Calculated properties

ScAl2B6 (space group P6/mmm) by DFT (r2SCAN) -> shear modulus G 149 GPa, elastic modulus (E) 358 GPa, Poisson's ratio σ 0.20, crystallographic density Dx 3.38 g/cm^3, bulk modulus B 192 GPa, universal anisotropy index A^U 1.3